{"formula": "Sb substituting for Si at the coincidence interface of Si-terminated CoSi2(111) with Si-terminated 3C-SiC(111)", "case": "one solute atom per 1.10 nm², matched at 9:13 surface cells, rotated by 13.9°, SiC strained by 1.5% and 1.5%", "xc": "DFT (PBEsol)", "remark": "the same calculation in r2SCAN missed its lab check; an idealized interface, with no sites tried inside the SiC", "Rice-Wang change in the work of separation per solute atom (negative if embrittling) (solute on the CoSi2 fracture surface) [eV]": -1.81}
{"formula": "nickel disilicide", "case": "close-packed ledge of type A, with a fourfold microfacet, on (111)-oriented surfaces, fluorite structure, unreconstructed, terrace ending in a whole Si-Ni-Si layer, one layer high, from the vicinal (335) surface with terraces 12.1 Å wide, lowest-energy edge termination in PBEsol at midway chemical potentials, whose least coordinated atom is Si with 5 neighbours, stoichiometric", "xc": "DFT (PBEsol)", "remark": "such dipoles came out smaller than the few measured ones", "step dipole moment per period (positive if it lowers the work function) [D]": -0.319}
{"formula": "oxygen vacancy with incorporated chlorine near the interface between amorphous SiO2 and the amorphous InGaZnO4 beneath it", "case": "3.3 Å into the amorphous InGaZnO4 from interface 1", "xc": "HISS", "remark": "one site in one model; shallow levels aren't counted; includes a wider rearrangement of the stack", "stable charge across the gap of amorphous InGaZnO4 [e]": 1}
{"formula": "Ir(111), with a quarter layer of O in fcc hollows (2×2)", "case": "F atom (bonded to Ir of the surface; F-surface Ir 2.00 Å; one of 2 alike) of reacted NF3 (split into NO (with O from the slab, with no bond to the surface) and 3 × F (on Ir)), coverage 0.98 per nm²", "xc": "RPBE ΔSCF on r2SCAN+rVV10 geometries", "remark": "not checked against measurements; other products may be lower", "core-level F 1s binding-energy shift (relative to F bonded to N in gaseous NF3, after adding the adsorbate-free surface's work function) [eV]": -6.74}
{"formula": "a-InGaZnO (In:Ga:Zn = 2:3:1)", "case": "Zn atom (bonded to 5 O at 1.99 to 2.22 Å), defect-free, quenched sample 2", "xc": "r2SCAN meta-GGA", "remark": "such values missed their lab check; a learned potential made the glass", "quadrupole coupling C_Q of ⁶⁷Zn [MHz]": 27.2, "field-gradient asymmetry η": 0.43}
{"formula": "acid ionization [SnF(OH)3(H2O)2](aq) ⇌ H⁺(aq) + [SnF(OH)4(H2O)]⁻(aq)", "xc": "ωB97M-V/SMD//B3LYP-D4 with no outer waters and a literature proton hydration energy", "remark": "this method missed its lab check; the method's mean absolute error on like measurements is 4.1 log units", "pKa at 25 °C": 3.3, "standard Gibbs energy of reaction at 25 °C [kJ/mol]": 18.7}
{"formula": "bare Co(0001)", "case": "ordered monolayer of the thiol C11H24OS (R-SH → RS* + ½ H2, R = 11-hydroxyundecyl)", "xc": "optB88-vdW on rev-vdW-DF2 geometries", "remark": "not checked against measurements; a small difference, which magnifies errors", "reaction energy per added molecule (on going from 3.81 to 4.76 per nm², negative if favourable) [eV]": -3.2, "reaction energy per added molecule (on going from 4.76 to 5.44 per nm², negative if favourable) [eV]": -3.3}
{"formula": "GaN(0001) with co-adsorbed H on surrounding sites", "case": "reaction NH3(g) + C2H5* → NH2* + C2H6(g) (exchange with a surface group; the molecule's H atom bonds to the surface group's C atom, and the rest of the molecule stays on the surface) at a surface Ga atom, H on three top atoms in four, a neighbouring Ga bears H, 1.05 nm² cell", "xc": "r2SCAN+rVV10", "Bader charge of the reacting Ga atom at the transition state [e]": 1.62, "Bader charge of the reacting C atom at the transition state [e]": -0.36, "Bader charge of the reacting N atom at the transition state [e]": -1.26, "Bader charge of the reacting H atom at the transition state [e]": 0.28}